Calculations on a Zn atom (bonded to 4 O; 3.35 Å from the defect) at interstitial H (charge -1; as a hydroxyl; nearest metals Ga at 2.4 Å, Zn at 2.7 Å, Ga at 2.8 Å, Ga at 3.0 Å and Ga at 3.0 Å) in amorphous ternary oxide containing gallium and zinc in a mole ratio of 2 to 1 with r²SCAN (remark: such values missed their lab check; a learned potential made the glass; metals trap two of the electrons; the sign means little, as η is near 1) yield a zinc-67 quadrupolar coupling C_Q of 16.5 MHz and a quadrupole asymmetry parameter η of 0.93.
With HSE06 on r²SCAN geometries, we obtain for a Zn atom (bonded to 5 O; 3.78 Å from the defect) at two interstitial H from a split H2 (charge 0; as one H on metal and a hydroxyl; the metals nearest to either H are Zn at 1.7 Å, Zn at 2.0 Å, In at 2.5 Å, In at 2.6 Å and In at 2.6 Å) in amorphous In-Ga-Zn-O (In:Ga:Zn = 5:1:3) (remark: such values missed their lab check; a learned potential made the glass) a zinc-67 quadrupolar coupling C_Q of 10.6 MHz.
Calculations on a Zn atom (bonded to 4 O; 3.51 Å from the defect) at an O vacancy with one H 3.6 Å away (charge -1; as H on metal; the missing O was bonded to 2 In and 1 Zn; the metals nearest to the vacant site are Zn at 1.4 Å, Ga at 1.5 Å, In at 2.4 Å, Zn at 2.9 Å and Zn at 3.5 Å) in a-InGaZnO4 cooled at a rate of 3 × 10¹² K/s with HSE06 on r²SCAN geometries (remark: such values missed their lab check; a learned potential made the glass; metals trap two of the electrons, and in HSE06 such forms are almost never as stable as charge +1) yield a zinc-67 quadrupolar coupling C_Q of 33.4 MHz.
Calculations on a Zn atom (bonded to 4 O at 1.91 to 2.30 Å) in amorphous Ga-Zn oxide (Ga:Zn = 1:5) (defect-free, quenched sample 7) with LAK on r²SCAN geometries (remark: such values missed their lab check; a learned potential made the glass) yield a zinc-67 quadrupolar coupling C_Q of 27.9 MHz.
With r²SCAN, we obtain for a Zn atom (bonded to 4 O; 2.43 Å from the defect) at interstitial H (charge -1; as a hydroxyl; nearest metals Zn at 2.4 Å, In at 2.5 Å, Zn at 2.7 Å, In at 2.9 Å and In at 3.0 Å) in amorphous In-Ga-Zn-O (In:Ga:Zn = 2:1:2) (remark: such values missed their lab check; a learned potential made the glass; it may ionize in a larger cell; metals trap two of the electrons, and in HSE06 such forms are almost never as stable as charge +1) a zinc-67 quadrupolar coupling C_Q of -27.0 MHz and a quadrupole asymmetry parameter η of 0.59.
With r²SCAN, we obtain for a Zn atom (bonded to 4 O; 3.58 Å from the defect) at an O vacancy holding one H (charge +1; as H on metal; the missing O was bonded to 2 In and 2 Ga; nearest metals Ga at 1.9 Å, In at 2.3 Å, Ga at 2.5 Å, In at 2.8 Å and Ga at 3.6 Å) in amorphous In-Ga-Zn-O (In:Ga:Zn = 2:3:1) (remark: such values missed their lab check; a learned potential made the glass) a zinc-67 quadrupolar coupling C_Q of 31.4 MHz and a quadrupole asymmetry parameter η of 0.58.
Calculations on a Zn atom (bonded to 4 O; 3.77 Å from the defect) at an O vacancy holding two H (charge 0; as two H on metals; the missing O was bonded to 4 Zn; nearest metals Zn at 1.6 Å, Zn at 1.8 Å, Zn at 2.3 Å, Zn at 2.6 Å and Zn at 3.4 Å) in amorphous ternary oxide containing gallium and zinc in a mole ratio of 1 to 2 with LAK on r²SCAN geometries (remark: such values missed their lab check; a learned potential made the glass) yield a zinc-67 quadrupolar coupling C_Q of -25.2 MHz.
Calculations on a Zn atom (bonded to 4 O; 3.81 Å from the defect) at an O vacancy (charge +2; the missing O was bonded to 3 Ga; nearest metals Ga at 2.0 Å, Ga at 2.2 Å, Ga at 2.2 Å, Ga at 3.1 Å and Ga at 3.6 Å) in amorphous ternary oxide containing gallium and zinc in a mole ratio of 5 to 1 with r²SCAN (remark: such values missed their lab check; a learned potential made the glass) yield a zinc-67 quadrupolar coupling C_Q of 46.2 MHz and a quadrupole asymmetry parameter η of 0.34.
Calculations on a Zn atom (bonded to 4 O at 1.98 to 2.18 Å) in amorphous In-Ga-Zn-O (In:Ga:Zn = 1:3:2) (sample 8, generated by quenching, no defect introduced) with LAK on r²SCAN geometries (remark: such values missed their lab check; a learned potential made the glass) yield a zinc-67 quadrupolar coupling C_Q of -14.4 MHz.
With r²SCAN, we obtain for a Zn atom (neighbours O at 1.86, 1.94, 1.97 and 2.06 Å; nearest metal In at 2.96 Å; 2.44 Å from the defect) at interstitial H (charge +1; as a hydroxyl; nearest metals Zn at 2.4 Å, Zn at 2.4 Å, Zn at 2.6 Å, Zn at 2.6 Å and In at 2.6 Å) in amorphous ternary oxide containing indium and zinc in a mole ratio of 1 to 3 (remark: such values missed their lab check; a learned potential made the glass) a zinc-67 quadrupolar coupling C_Q of 24.9 MHz and a quadrupole asymmetry parameter η of 0.68.
Calculations on a Zn atom (neighbours O at 1.88, 1.91, 2.03 and 2.17 Å; nearest metal In at 3.05 Å; 3.6 Å from the defect) at an O vacancy (charge +2; the missing O was bonded to 3 In; nearest metals In at 2.1 Å, In at 2.5 Å, In at 2.8 Å, Zn at 3.0 Å and Zn at 3.3 Å) in amorphous ternary oxide containing indium and zinc in a mole ratio of 2 to 1 with LAK on r²SCAN geometries (remark: such values missed their lab check; a learned potential made the glass; includes a lasting rearrangement of the glass; the sign means little, as η is near 1) yield a zinc-67 quadrupolar coupling C_Q of 27.4 MHz and a quadrupole asymmetry parameter η of 0.90.
With r²SCAN, we obtain for a Zn atom (bonded to 4 O; 3.95 Å from the defect) at interstitial H (charge -1; as a hydroxyl; nearest metals In at 2.6 Å, In at 2.6 Å, Ga at 2.7 Å, Ga at 2.8 Å and Ga at 3.0 Å) in amorphous In-Ga-Zn oxide (In:Ga:Zn = 1:2:1) (remark: such values missed their lab check; a learned potential made the glass; metals trap two of the electrons, and in HSE06 such forms are almost never as stable as charge +1; includes a lasting rearrangement of the glass) a zinc-67 quadrupolar coupling C_Q of 39.8 MHz and a quadrupole asymmetry parameter η of 0.28.
With LAK on r²SCAN geometries, we obtain for a Zn atom (bonded to 4 O at 1.94 to 1.95 Å) in amorphous In-Ga-Zn-O (In:Ga:Zn = 1:3:6) (sample 6, generated by quenching, no defect introduced) (remark: such values missed their lab check; a learned potential made the glass) a zinc-67 quadrupolar coupling C_Q of 14.9 MHz.
Calculations on a Zn atom (neighbours O at 1.88, 1.92, 2.03 and 2.06 Å; nearest metal Zn at 2.82 Å; 2.57 Å from the defect) at interstitial H (charge +1; as a hydroxyl; nearest metals Zn at 2.3 Å, Zn at 2.4 Å, In at 2.5 Å, Zn at 2.5 Å and Zn at 2.6 Å) in amorphous ternary oxide containing indium and zinc in a mole ratio of 1 to 2 with r²SCAN (remark: such values missed their lab check; a learned potential made the glass) yield a zinc-67 quadrupolar coupling C_Q of -28.0 MHz and a quadrupole asymmetry parameter η of 0.28.
Calculations on a Zn atom (bonded to 4 O at 1.88 to 2.03 Å) in amorphous In-Ga-Zn oxide (In:Ga:Zn = 3:2:1) (defect-free, quenched sample 5) with LAK on r²SCAN geometries (remark: such values missed their lab check; a learned potential made the glass) yield a zinc-67 quadrupolar coupling C_Q of -22.8 MHz.
Calculations on a Zn atom (bonded to 4 O; 3.95 Å from the defect) at an O vacancy holding one H (charge +1; as H on metal; the missing O was bonded to 1 In and 3 Zn; nearest metals In at 2.0 Å, Zn at 2.1 Å, Zn at 2.3 Å, Zn at 3.1 Å and Zn at 3.2 Å) in amorphous ternary oxide containing indium and zinc in a mole ratio of 1 to 5 with LAK on r²SCAN geometries (remark: such values missed their lab check; a learned potential made the glass) yield a zinc-67 quadrupolar coupling C_Q of 21.4 MHz.
Calculations on a Zn atom (neighbours O at 1.91, 1.93, 1.95 and 2.05 Å; nearest metal Ga at 3.00 Å; 3.68 Å from the defect) at interstitial H (charge +1; as a hydroxyl; nearest metals Zn at 2.4 Å, Ga at 2.5 Å, In at 2.7 Å, In at 2.7 Å and In at 3.0 Å) in amorphous In-Ga-Zn-O (In:Ga:Zn = 5:1:6) with LAK on r²SCAN geometries (remark: such values missed their lab check; a learned potential made the glass; includes a lasting rearrangement of the glass) yield a zinc-67 quadrupolar coupling C_Q of 20.3 MHz and a quadrupole asymmetry parameter η of 0.43.
With HSE06 on r²SCAN geometries, we obtain for a Zn atom (neighbours O at 1.93, 1.94 and 2.01 Å; H at 1.68 Å; nearest metal Zn at 3.03 Å; 1.68 Å from the defect) at an O vacancy holding one H (charge +1; as H on metal; the missing O was bonded to 2 In and 2 Zn; nearest metals Zn at 1.9 Å, Zn at 1.9 Å, In at 2.1 Å, In at 2.5 Å and Zn at 3.7 Å) in amorphous In-Ga-Zn-O (In:Ga:Zn = 3:1:1) (remark: such values missed their lab check; a learned potential made the glass) a zinc-67 quadrupolar coupling C_Q of -8.9 MHz and a quadrupole asymmetry parameter η of 0.57.
With r²SCAN with semicore states, we obtain for a Zn atom (bonded to 4 O at 1.91 to 1.98 Å) in amorphous In-Ga-Zn-O (In:Ga:Zn = 1:4:1) (sample 7, generated by quenching, no defect introduced) (remark: such values missed their lab check; a learned potential made the glass) a zinc-67 quadrupolar coupling C_Q of 17.9 MHz.
Calculations on a Zn atom (bonded to 4 O at 1.93 to 2.00 Å) in amorphous In-Ga-Zn oxide (In:Ga:Zn = 2:1:3) (defect-free, quenched sample 6) with r²SCAN with semicore states (remark: such values missed their lab check; a learned potential made the glass) yield a zinc-67 quadrupolar coupling C_Q of -19.8 MHz.
Calculations on a Zn atom (bonded to 4 O; to 5 O without the defect; 2.42 Å from the defect) at an O vacancy (charge +2; the missing O was bonded to 1 In, 1 Ga and 1 Zn; nearest metals In at 2.2 Å, Ga at 2.3 Å, Zn at 2.4 Å, Zn at 3.2 Å and Zn at 3.3 Å) in amorphous In-Ga-Zn-O (In:Ga:Zn = 1:1:2) with LAK on r²SCAN geometries (remark: such values missed their lab check; a learned potential made the glass) yield a zinc-67 quadrupolar coupling C_Q of 19.9 MHz.
With r²SCAN, we obtain for a Zn atom (bonded to 4 O; 2.82 Å from the defect) at interstitial H (charge -1; as H on metal; nearest metals Zn at 1.7 Å, In at 2.0 Å, Zn at 2.8 Å, In at 3.3 Å and Zn at 3.4 Å) in amorphous In-Ga-Zn-O (In:Ga:Zn = 1:1:4) (remark: such values missed their lab check; a learned potential made the glass; usually not the lowest form at this charge) a zinc-67 quadrupolar coupling C_Q of 21.9 MHz and a quadrupole asymmetry parameter η of 0.68.
With HSE06 on r²SCAN geometries, we obtain for a Zn atom (bonded to 4 O; 3.63 Å from the defect) at an O vacancy (charge +2; the missing O was bonded to 2 Ga and 1 Zn; nearest metals Ga at 1.9 Å, Zn at 2.0 Å, Ga at 2.7 Å, Ga at 3.3 Å and Zn at 3.4 Å) in amorphous ternary oxide containing gallium and zinc in a mole ratio of 1 to 1 (remark: such values missed their lab check; a learned potential made the glass) a zinc-67 quadrupolar coupling C_Q of -22.3 MHz.
With LAK on r²SCAN geometries, we obtain for a Zn atom (bonded to 4 O; to 5 O without the defect; 3.40 Å from the defect) at an O vacancy (charge 0; the missing O was bonded to 3 In; nearest metals In at 2.0 Å, In at 2.3 Å, In at 2.6 Å, Zn at 3.2 Å and Zn at 3.3 Å) in amorphous ternary oxide containing indium and zinc in a mole ratio of 1 to 1 (remark: such values missed their lab check; a learned potential made the glass; it may ionize in a larger cell) a zinc-67 quadrupolar coupling C_Q of 42.9 MHz.